Compound & Space group & Functional & p-type Fermi-level pinning energy relative to the valence band maximum [eV] & n-type doping limit below the CBM [eV] \\
\hline
monoclinic PbNaB5O9 & #14 & r²SCAN with HSE06 band edges & 1.61 & 1.80 \\